First-principles data

1. InP (space group F-43m), Te on P's site at the P core of the 30° Shockley partial, Burgers vector 1/6⟨112⟩, line along ⟨110⟩, glide plane (111), core structure: glide set, with its core atoms paired along the line, one defect per 16.7 Å of line: DFT (r2SCAN) shortest interatomic distance to Te at the core in charge state +1 2.89 Å, Löwdin atomic charge of Te at the dislocation core (defect charge state +1) 0.03 e, distance of the lowest-energy site from the dislocation core centre, charge state +1 3.6 Å, Voronoi excess volume, before segregation, of its most favourable core site at charge +1 5.9 %